{"formula": "Al(CH3)3 adsorbed on Rh(211)", "xc": "rev-vdW-DF2", "remark": "this method missed its lab check on binding energies; some starts fell apart, so it may be short-lived", "G_ads (harmonic), 10 Pa, 200 °C [eV]": -0.93, "G_ads (harmonic), 10 Pa, 300 °C [eV]": -0.64, "G_ads (harmonic), 10 Pa, 400 °C [eV]": -0.35}
{"formula": "Mo(CO)6 on OH-terminated 4H-SiC(0001), all top-layer Si dangling bonds capped by OH", "case": "intact molecule, surface coverage 1.02 nm^-2", "xc": "r²SCAN+rVV10", "remark": "an idealized termination", "shortest nonbonded distance from O of the adsorbed species to H of the substrate surface [Å]": 2.38}